Computed values

compound & case & theory & remark & final-state (screening) part of the Al 2p3/2 shift (relative to the substrate's own line) [eV] \\
\hline
AlN(0001) slab with three F adatoms per four first-layer Al atoms & surface Al atom (bonded to 3 N, and to Cl of the adsorbate; 1.8 Å below the adsorbate-free surface's top heavy atom; one of 2 alike) beside intact adsorbed SiH2Cl2, 1.00 nm⁻² coverage & r2SCAN ΔSCF on r2SCAN+rVV10 geometries & its lab check passed, but had no case like this; the slab has an unscreened polarization field; at best metastable, as a reacted form is lower; a bond of the surface opens & 0.10 \\